First-principles data

Formula  Space group  Case  Theory  Remark  Nearest-neighbour Mg–O distance, charge state +2 [Å]  Magnesium displacement from the lattice site in the +2 charge state [Å]  Nearest-neighbour Mg–O distance, charge state +1 [Å]  Magnesium displacement from the lattice site in the +1 charge state [Å]  Nearest-neighbour Mg–O distance, charge state 0 [Å]  Magnesium displacement from the lattice site in the 0 charge state [Å]
ordered inverse spinel Zn₂SnO₄  P4₁22  magnesium dopant on a zinc site (MgZn), site 4a, first coordination shell 6 × O, average site–O distance 2.13 Å  DD-RSH-CAM  this charge state isn't settled  1.96  0.25  2.01  0.11  2.05  0.05